DFT results

crystal & system & functional & remark & total energy referenced to the polar configuration [meV per 10-atom cell] \\
\hline
monolayer CuSbP₂S₆ with a CuInP₂S₆-type structure & in a form with the mobile ion in the middle plane, moved towards the other metal, on the polar form's lattice & DFT (PBEsol) & not checked against measurements & 113.51 \\
monolayer AgSbP₂S₆ with a CuInP₂S₆-type structure & PE phase, fully optimized cell & r2SCAN+rVV10 & not checked against measurements; it has no polar well & 0.0 \\